[HSE06] wurtzite GaN (P63mc), Cr on Ga's site, charge 0, spin 3/2, about C1 symmetry, nucleus: Ga with 4 N at 1.95 Å, 3.2 Å from the atom with the most spin (remark: the isotropic part lacks core polarization): A_iso(⁶⁹Ga) = 25.7 MHz, b(⁶⁹Ga) (axial hf term, A∥ = a + 2b) = 1.26 MHz